HSE predicts that the (100) surface of InAlN2 (Pna21) (8.6 Å film) has a calculated energy band gap of 2.15 eV. Measurements on Al0.5In0.5N (alloy, wurtzite, P63mc) find an optical gap of 2.56 eV (film, sputtered on sapphire, degenerate n-type 10^20-10^21 cm-3, Burstein-Moss shifted). HSE predicts that H$_\text{i}^{×}$ in HgGaAlS$_3$Se (P1) (35 atoms per supercell) has a calculated maximum gap around the Fermi energy of 2.526 eV and a calculated energy gap between occupied and unoccupied states of 0.000 eV.